First-principles data

Formula & Space group & System & Theory & Remark & Surface formation energy [J/m2] \\
\hline
Zn$_{4}$TeSe$_{3}$ & R3m, #160 & (11-23) facet & r2SCAN meta-GGA & - & 0.5 \\
AlTa$_{3}$C & Cmcm, #63 & (130) facet & r2SCAN meta-GGA & - & 2.3 \\
double perovskite BiLuSr$_{2}$O$_{6}$ & - & (001) facet & r2SCAN meta-GGA & - & 1.2 \\
HgSn3SbAs & P21/m & (100) surface & r2SCAN+rVV10 & - & 0.4 \\
Pd$_{2}$S$_{3}$ & Pmmn, #59 & (001) facet & r2SCAN+rVV10 & - & 0.1 \\
FeMn$_{3}$ & Pmmm, #47 & (010) facet & r2SCAN meta-GGA & - & 1.8 \\
AlNi$_{3}$O$_{6}$ & P-3m1, #164 & (10-11) facet & r2SCAN meta-GGA & - & 1.1 \\
Cd$_{2}$TeS & P-4m2, #115 & (110) facet & r2SCAN+rVV10 & - & 0.5 \\
CdHgMg$_{2}$S$_{4}$ & I-42m, #121 & (101) facet & r2SCAN+rVV10 & - & 0.8 \\
GdTa7O19 & P-6c2 & (10-11) surface & r2SCAN meta-GGA & - & 1.3 \\
Cu2ZnSiSe3S & P1 & (101) surface & r2SCAN+rVV10 & - & 0.6 \\
Th5Ge4S & I4/m & (001) surface & r2SCAN meta-GGA & - & 0.9 \\
Ni$_{2}$SrAs$_{2}$ & I4/mmm, #139 & (102) facet, NSP calculation & r2SCAN meta-GGA & - & 0.7 \\
ScCaSbTe & P6$_{3}$mc, #186 & (10-10) facet & r2SCAN+rVV10 & - & 0.7 \\
Al$_{7}$Au$_{3}$Ho & R-3c, #167 & (11-23) facet & DFT (PBEsol) & - & 1.4 \\
GaNb4S8 & F-43m & (100) surface & r2SCAN meta-GGA & - & 0.4 \\
Bi2Te3 & Pnma & (201) surface & r2SCAN+rVV10 & perhaps lowered by a distortion & 0.3 \\
P$_{2}$Te$_{3}$ & R-3m, #166 & (10-17) facet & r2SCAN+D4 & - & 0.1 \\
Ti2NbO6 & P42/mnm & (110) surface & r2SCAN meta-GGA & - & 0.7 \\
Hf2TiO6 & C2/c & (311) surface & r2SCAN meta-GGA & - & 1.2 \\
Nb$_{3}$CoSe$_{6}$ & P6$_{3}$22, #182 & (0001) facet & r2SCAN meta-GGA & - & 0.5 \\
In4Te & I4/m & (321) surface & r2SCAN+rVV10 & perhaps lowered by a distortion & 0.3 \\
InCu$_{2}$S$_{3}$ & Fdd2, #43 & (010) facet & r2SCAN+rVV10 & - & 0.7 \\
Ir$_{3}$MoHf$_{4}$ & I4/mmm, #139 & (116) facet & r2SCAN meta-GGA & - & 2.3 \\
GaNi$_{4}$Y$_{2}$Si$_{3}$ & P-4m2, #115 & (113) facet, NSP calculation & r2SCAN meta-GGA & - & 1.8 \\
orthorhombic ZnSnN2 & Pna21 & (121) surface & r2SCAN meta-GGA & may be polar & 1.7 \\
Cu2InAlSe2S2 & C2 & (11-1) surface & r2SCAN meta-GGA & - & 0.5 \\
Zn$_{2}$HgTe$_{3}$ & Cc, #9 & (22-1) facet & r2SCAN meta-GGA & - & 0.3 \\
Nb$_{3}$B$_{2}$ & P4/mbm, #127 & (111) facet & r2SCAN meta-GGA & - & 3.2 \\
Sn$_{2}$SrBa$_{2}$O$_{7}$ & I4/mmm, #139 & (001) facet & r2SCAN meta-GGA & - & 0.5 \\
Ga$_{3}$LaCaS$_{7}$ & Cmm2, #35 & (100) facet & r2SCAN+rVV10 & perhaps lowered by a distortion & 0.7 \\
La5Hg2 & C2/c & (221) surface & r2SCAN meta-GGA & - & 0.8 \\